At the HSE06 level, a native O interstitial in m-zirconium oxide (charge -1, spin 1/2, about C1 symmetry, nucleus: Zr with 8 O at 2.07 to 2.36 Å, 2.21 Å from the atom with the most spin) (remark: this charge is never the stable one; the isotropic part is numerically unsure by about 3 MHz; the isotropic part lacks core polarization) shows an isotropic ⁹¹Zr hyperfine coupling a of 12.5 MHz.